Simulation summary

amorphous HfO2 with 6.7×10¹⁴ OH/cm², reaction [C3H4F3S]* + Hf(NMe2)4 → NMe2* + [C3H4F3S]Hf(NMe2)3 (Hf(NMe2)4 = tetrakis(dimethylamido)hafnium) at a full inhibitor layer of CF3C2H4SH (bound by CF3C2H4SH + OH* → C3H4SF3* + H2O; 3.3 per nm²), 1.19 nm² cell, gas at 10 Pa by transition-state theory on ωB97M-V//r2SCAN+rVV10 (remark: not checked against measurements; from a constrained structure, not a true saddle; one patch of a glass that a learned potential made; with estimated vibrations) → log10 of the net rate per site in s⁻¹ at 150 °C, ignoring competing reactions -16.3, log10 of the net rate per site in s⁻¹ at 250 °C, ignoring competing reactions -14.7, log10 of the net rate per site in s⁻¹ at 350 °C, ignoring competing reactions -13.6
clean Cu(111) surface, reaction Ru(tmm)(CO)3 → Ru(tmm)(CO)2* + CO* (Ru(tmm)(CO)3 = tricarbonyl(trimethylenemethane)ruthenium) at a full inhibitor layer of 1,3-diisopropylimidazol-2-ylidene (bound by IiPr → IiPr*; 1.3 per nm²), less one molecule per cell,, 1.48 nm² cell, gas at 10 Pa by transition-state theory on rev-vdW-DF2//r2SCAN+rVV10 (remark: not checked against measurements; the product can fall back, so it assumes a further step that takes 1 s; with estimated vibrations) → log10 of the net rate per site in s⁻¹ at 150 °C, ignoring competing reactions 0.7, log10 of the net rate per site in s⁻¹ at 250 °C, ignoring competing reactions -1.8, log10 of the net rate per site in s⁻¹ at 350 °C, ignoring competing reactions -3.6